First-principles data

| formula | space group | case | functional | calculated energy band gap [eV] |
|---|---|---|---|---|
| ordered Mg$_{0.5}$Cd$_{0.5}$O | R-3m | start: r²SCAN | GW (G0W0 from r2SCAN) | 3.39 |
| RaAsS$_3$ | R-3m | - | r2SCAN+rVV10 | 1.53 |
| Y$_2$Ru | Pnma | - | r²SCAN | 0.00 |
| LiCa2NF2 | Immm | - | HSE | 2.89 |
| TlCuThSe$_3$ | Cmcm | - | DD-r2SCANH with spin-orbit coupling | 2.54 |
| Nb$_2$S$_4$IBr$_3$ | Cm | - | HSE | 1.55 |
| Ag$_2$HgI$_3$Cl | P1 | - | r²SCAN | 1.63 |
| YBi$_2$O$_3$Cl$_3$ | C2/m | - | HSE | 4.64 |
| ZrRhBi | F-43m | - | HSE | 1.36 |
| CsNaThTe$_3$ | Cmcm | - | HSE | 2.30 |
| NaReSiO$_6$ | I-4 | - | r²SCAN | 1.42 |
| NbS$_2$I$_2$ | P-1 | - | HSE | 2.19 |